{"formula": "C10H22MgO2", "sg": "#15", "xc": "r2SCAN+rVV10", "stiffness coefficient c44 [GPa]": 8.1, "stiffness coefficient c55 [GPa]": 9.4, "stiffness coefficient c66 [GPa]": 6.4, "stiffness coefficient c15 [GPa]": 4.2, "stiffness coefficient c25 [GPa]": -4.3, "stiffness coefficient c35 [GPa]": -5.6}
{"formula": "AgSbTe", "sg": "#12", "xc": "r2SCAN+rVV10", "reflectance at 450 nm [%]": 53, "reflectance at 550 nm [%]": 51, "reflectance at 633 nm [%]": 49, "reflectance at 650 nm [%]": 48}
{"formula": "Mn6FeSnN2", "sg": "P4/mmm", "xc": "r2SCAN", "magnitude of the N quadrupole coupling constant [MHz]": 0.030, "highest zero-field quadrupole resonance frequency of the N nuclei [MHz]": 0.023}
{"formula": "SrV4O8", "sg": "#12", "xc": "r2SCAN+U", "Pugh ratio (K/G)": 2.05, "longitudinal speed of sound [km/s]": 5.90, "shear sound velocity [km/s]": 3.21, "average acoustic velocity [km/s]": 3.58, "T_Debye [K]": 446, "glass limit of κ_lat [W/(m K)]": 1.2}
{"formula": "MgP8N14", "sg": "#63", "xc": "r2SCAN", "stiffness coefficient c11 [GPa]": 299, "stiffness coefficient c12 [GPa]": 81.8, "stiffness coefficient c13 [GPa]": 22.8, "stiffness coefficient c22 [GPa]": 263, "stiffness coefficient c23 [GPa]": 19.3, "stiffness coefficient c33 [GPa]": 311}
{"formula": "Hf2ZrSb", "sg": "#63", "xc": "r2SCAN", "number of electrons in occupied 5p states per Sb atom": 3.7, "centre of gravity of the occupied Sb 5p states with respect to the Fermi energy [eV]": -3.87}
{"formula": "Ba3Rh2O9", "sg": "#167", "xc": "r2SCAN", "B0 [GPa]": 80}
{"formula": "Na2AgInI6", "sg": "#146", "xc": "r2SCAN+rVV10", "heat of formation [eV/atom]": -0.86}
{"formula": "Zr5In", "sg": "P-62m", "xc": "r2SCAN", "bare plasma frequency ωpl [eV]": 2.50, "Fermi velocity vF (rms) [×10⁵ m/s]": 2.82, "figure of merit ρ0λ [×10⁻¹⁶ Ω m²]": 22.8, "plasma frequency along the direction where it is lowest [eV]": 2.34, "maximum plasma frequency [eV]": 2.79, "ρ × λ (best axis) [×10⁻¹⁶ Ω m²]": 19.7}
{"formula": "C6H6N4O3Pb", "sg": "#2", "xc": "r2SCAN+rVV10", "energy separation between the two highest valence bands [eV]": 0.05}
{"formula": "ZrTiMnIr", "sg": "#216", "case": "193Ir nuclear gamma resonance (NGR) spectrum", "xc": "r2SCAN", "δIS (Ir, rel. to Ir metal) [mm/s]": 1.96, "Ir Mössbauer ΔEQ [mm/s]": 0.00}
{"formula": "Ca2Rh5ZnSi2", "sg": "P4/mbm", "xc": "r2SCAN", "Vzz at the Ca nucleus [×10²¹ V/m²]": 3.56, "calcium electric field gradient (EFG) asymmetry parameter": 0.74, "magnitude of the Ca quadrupole coupling constant [MHz]": 3.51, "highest zero-field quadrupole resonance frequency of the Ca nuclei [MHz]": 0.708, "Vzz at the Zn nucleus [×10²¹ V/m²]": 1.68, "zinc electric field gradient (EFG) asymmetry parameter": 0.00}
{"formula": "SrLa2In3", "sg": "P4/mmm", "xc": "r2SCAN", "interband ε2 at 3 eV": 7.8, "interband ε2 at 5 eV": 4.2}
{"formula": "LaMgSi2", "sg": "I41/amd", "xc": "r2SCAN", "bare plasma frequency ωpl [eV]": 3.09, "Fermi velocity vF (rms) [×10⁵ m/s]": 6.19, "figure of merit ρ0λ [×10⁻¹⁶ Ω m²]": 33.8, "plasma frequency along the direction where it is lowest [eV]": 2.10, "maximum plasma frequency [eV]": 3.48, "ρ × λ (best axis) [×10⁻¹⁶ Ω m²]": 28.0}
{"formula": "La2AgSi3", "sg": "#44", "xc": "r2SCAN", "bare plasma frequency ωpl [eV]": 3.22, "Fermi velocity vF (rms) [×10⁵ m/s]": 4.18, "figure of merit ρ0λ [×10⁻¹⁶ Ω m²]": 22.2, "plasma frequency along the direction where it is lowest [eV]": 2.55, "maximum plasma frequency [eV]": 3.82, "ρ × λ (best axis) [×10⁻¹⁶ Ω m²]": 16.4}
{"formula": "TiTa2AlC2", "sg": "#194", "xc": "r2SCAN", "interband ε2 at 0.5 eV": 24, "interband ε2 at 0.75 eV": 21, "interband ε2 at 1 eV": 22, "interband ε2 at 1.25 eV": 22, "interband ε2 at 1.5 eV": 18, "interband ε2 at 2 eV": 23}
{"formula": "Fr3Ag3As2", "sg": "#166", "xc": "r2SCAN+rVV10", "number of electrons in occupied 4d states per Ag atom": 9.9, "VBM-referenced center of mass of the occupied Ag 4d partial DOS [eV]": -3.76, "number of electrons in occupied 4s states per As atom": 1.8, "VBM-referenced center of mass of the occupied As 4s partial DOS [eV]": -9.69, "number of electrons in occupied 4p states per As atom": 4.4, "VBM-referenced center of mass of the occupied As 4p partial DOS [eV]": -1.19}
{"formula": "beta-NaFeO2-type CdGeN2", "xc": "r2SCAN", "effective electron mass in the c direction [m0]": 0.16, "conduction-band effective mass along b [m0]": 0.16, "electron effective mass along a [m0]": 0.17}
{"formula": "PbRuF6", "sg": "P-1", "xc": "r2SCAN", "mean atomic volume [A^3/atom]": 15.5}
{"formula": "Cs2HgGeCl6", "sg": "#225", "xc": "r2SCAN+rVV10", "nearest-neighbour Ge–Cl distance [Å]": 2.60, "nearest-neighbour Hg–Cl distance [Å]": 2.66, "nearest-neighbour Cs–Cl distance [Å]": 3.72}
{"formula": "Y2Cu7Al12", "sg": "P-3", "xc": "r2SCAN", "reflectance at 450 nm [%]": 65, "reflectance at 550 nm [%]": 67, "reflectance at 633 nm [%]": 67, "reflectance at 650 nm [%]": 67}
{"formula": "Ti5Pd5Pt2", "sg": "#12", "xc": "r2SCAN", "⟨ε2^inter⟩ (800–2500 nm)": 43}
{"formula": "Ni2Cu3Zn3", "sg": "Pmmm", "xc": "r2SCAN", "interband ε2 at 3 eV": 9.6, "interband ε2 at 5 eV": 7.5}
{"formula": "ThGeI6", "sg": "#162", "xc": "r2SCAN+rVV10", "heat of formation [eV/atom]": -0.94}